DFT (LDA) predicts that Zr4CB3 (space group P2/m) has an electronic density of states near the Fermi level (within about 0.2 eV) of 0.434 states/eV per atom.
DFT-HSE06 gives Ru2PtPd (space group P4/mmm) an electronic density of states near the Fermi level (within about 0.2 eV) of 1.096 states/eV per atom, a mean Fermi velocity ⟨vF⟩ of 4.700 10⁵ m/s, a Hill shear modulus of 134.9 GPa, a Hill Young's modulus EH of 350.6 GPa, an elastic modulus C11 of 460.2 GPa and an elastic modulus C12 of 188.5 GPa.
DFT-HSE06 gives Ti3MoN4 (space group P-6m2) an electronic density of states near the Fermi level (within about 0.2 eV) of 0.364 states/eV per atom, a Hill shear modulus of 200.5 GPa, a Hill Young's modulus EH of 497.0 GPa, an elastic modulus C11 of 564.2 GPa, an elastic modulus C12 of 222.9 GPa and an elastic modulus C13 of 108.9 GPa.
DFT-r2SCAN gives Si3CGe2 (space group I-4m2) (uniaxially strained by -3.6% along [110], zero transverse strain) an electronic density of states near the Fermi level (within about 0.2 eV) of 0.053 states/eV per atom, a ΔE vs. the undeformed cell of 13.20 meV per atom and a longitudinal stress in uniaxial tension (+) or compression (−) of -6.922 GPa.